{"compound": "vapor-phase exchange reaction of RhCl₃ with SiH₃N(CH₃)₂ yielding Rh(N(CH₃)₂)Cl₂ and SiH₃Cl", "method": "r2SCAN-D4//ωB97X-D3(BJ)", "remark": "not checked against measurements; the saddle lies below the separated products; a ground state's spin is unsure; part of the path wasn't followed, so the barrier may be higher", "enthalpy of the singlet transition state relative to the separated reactants at 298 K [kJ mol⁻¹]": -119.8}
{"compound": "clean RuO₂(110) surface", "system": "ordered monolayer of the alcohol C4H10O (R-OH → RO* + H*, R = butyl, H* on a surface anion), molecules packed at 3.4 per nm², 2 to a cell", "method": "BEEF-vdW on rev-vdW-DF2 geometries", "remark": "this kind of calculation missed its lab check; r2SCAN+rVV10's magnetism here may be an artefact; such changes were mostly too negative; without spin, though the layer may be magnetic", "work-function modification Δϕ due to the coating [eV]": -0.52}
{"compound": "gaseous BH(iPr)2⁺", "system": "doublet, cation of: diisopropylborane", "method": "ωB97X-D3(BJ)", "zero-point energy [eV]": 5.363}
{"compound": "2H-tungsten(IV) selenide", "space_group": "P6₃/mmc", "system": "complex of Nb replacing W and P replacing Se, 2H polytype, at the measured lattice, charge 0, Cs symmetry, atom: the defect's P, with 2 W and 1 Nb as neighbours", "method": "DFT (r2SCAN)", "largest principal self-force constant with all other atoms frozen [eV/Å²]": 14.4, "on-site force constant along the intermediate principal axis (all other atoms fixed) [eV/Å²]": 13.5, "on-site force constant along the softest direction (all other atoms fixed) [eV/Å²]": 12.0}
{"compound": "Al vacancy near the interface of Al₀.₂₅Ga₀.₇₅N strained in-plane to the GaN(0001) lattice", "system": "Al₀.₂₅Ga₀.₇₅N side of interface 2, which is the N-polar (0001̄) face of GaN, 6.1 Å in, 4 N nearest neighbours", "method": "hybrid DFT (HSE06)", "remark": "one site in one model; a metastable level; the defect moves or rebonds away from this site; this method missed its lab check", "ε(+3/+2) − E_VBM, GaN [eV]": 0.92, "energy from the +3/+2 defect transition level up to the GaN CBM [eV]": 2.29, "ε(+3/+2) − E_VBM, Al₀.₂₅Ga₀.₇₅N [eV]": 1.19, "energy from the +3/+2 defect transition level up to the Al₀.₂₅Ga₀.₇₅N CBM [eV]": 2.53}
{"compound": "hydroxylated monoclinic HfO2(-111), with 2.3 terminal OH and 2.3 bridging OH per nm²", "system": "band of the antisymmetric C-H stretch of CH2 bonded to C and Ga (mixed with the antisymmetric C-H stretch of CH3 bonded to C; one mode per cell) at the reacting site after the step O-H* + GaEt3 → O-GaEt2* + C2H6, 1.3 nm² cell", "method": "rev-vdW-DF2", "remark": "such values missed their lab check in r2SCAN+rVV10; the product may have lower forms", "harm. freq. [cm⁻¹]": 2963}
{"compound": "bixbyite In2O3", "space_group": "Ia-3", "system": "interstitial H next to interstitial O, net spin 1 μB at charge +2 and 0 μB at charge +1, in a metastable form at charge +2", "method": "DFT (r2SCAN)", "remark": "the pair isn't bound at some charges; one charge would lose its carrier to a band; such barriers missed their lab check, and real ones can be far lower", "Eb,n (classical, CC diagram, q = +2 before capture) [eV]": 0.21}
{"compound": "amorphous In-Zn oxide (In:Zn = 2:1)", "system": "In atom (bonded to 6 O; 2.86 Å from the defect) at interstitial H (charge +1; as a hydroxyl; nearest metals Zn at 2.4 Å, In at 2.6 Å, In at 2.8 Å, In at 2.9 Å and In at 3.0 Å)", "method": "LAK on r2SCAN geometries", "remark": "such values missed their lab check, which had only other elements; a learned potential made the glass; the structure isn't a minimum in HSE06", "¹¹⁵In quadrupolar coupling constant C_Q [MHz]": -181}